First-principles data

| compound | case | functional | remark | result |
|---|---|---|---|---|
| α-cristobalite SiO$_2$ (101) with silanol number α$_{OH}$ = 4.9 nm⁻² (single silanols) | O atom (in C4H10AlO; bonded to C and Al; accepting an H bond from O) of the adsorbed product of the step O-H* + AlMe2(OiPr) → O-AlMe(OiPr)* + CH4, θ = 0.61 nm⁻² | r2SCAN ΔSCF on r2SCAN+rVV10 geometries | its lab check passed, but had no case like this; the product may have lower forms | O 1s core-electron binding energy (CEBE) from the adsorbate-free substrate's vacuum level on a scale anchored to one measured line 536.74 eV; O 1s chemical shift referenced to the substrate's own O 1s line -1.24 eV; O 1s initial-state shift vs. the substrate line -1.03 eV; final-state contribution to the O 1s core-level shift relative to the substrate peak -0.21 eV |
| hydroxyl-covered monoclinic HfO$_2$($\bar{1}$11) with OH densities of 2.3 nm⁻² (terminal) and 2.3 nm⁻² (bridging) | O atom (in C6H17HfN2O; bonded to H and Hf, and to Hf of the surface) of the adsorbed product of the step O-Hf(NEtMe)3* + H2O → O-Hf(NEtMe)2(OH)* + HNEtMe (earlier: Hf(NEtMe)4 binds at O-H and loses NEtMe as HNEtMe), θ = 0.76 nm⁻² | r2SCAN ΔSCF on r2SCAN+rVV10 geometries | its lab check passed, but had no case like this; the product may have lower forms | O 1s core-electron binding energy (CEBE) from the adsorbate-free substrate's vacuum level on a scale anchored to one measured line 537.32 eV; O 1s chemical shift referenced to the substrate's own O 1s line 2.11 eV; O 1s initial-state shift vs. the substrate line 1.03 eV; final-state contribution to the O 1s core-level shift relative to the substrate peak 1.08 eV |
| a-Al$_2$O$_3$ with OH coverage of 7.2 nm⁻² | surface O atom (bonded to H and 2 Al; donating an H bond to O; 2.5 Å below the adsorbate-free surface's top heavy atom) beside reacted MeSO3H (split into CH3O3S (on Al) and H (on O)), θ = 0.90 nm⁻² | PBEsol ΔSCF on r2SCAN+rVV10 geometries | its lab check passed, but had no case like this; one small patch, and a learned potential made the glass; the surface is metastable, as it has a lower form; other products may be lower | O 1s core-electron binding energy (CEBE) from the adsorbate-free substrate's vacuum level on a scale anchored to one measured line 538.02 eV; O 1s chemical shift referenced to the substrate's own O 1s line 1.97 eV |